{"formula": "LaW8C9", "sg": "R3m", "case": "close pair", "xc": "hybrid DFT (HSE06)", "remark": "doubtful: it includes the strain energy of another functional's geometry", "E_int of the pair (< 0 for attraction) [eV]": -3.921}